Calculated properties

first intermediate in the aqueous cleavage of the Ga-O bond of Ga(OH)2(H2O)-OSi(OH)3 (a cluster model of a silicate of Ga) by F⁻, 3 further explicit waters, etchant at 1 mol/L, a path on which the metal first binds the new group; at this point: with the bond whole and a new group other than water on the metal by B3LYP-D4/C-PCM -> Ga(central)–O(leaving) bond length 1.836 Å, d(Ga–F) of the new bond 1.832 Å, entering group–reaction centre–leaving group bond angle 107 °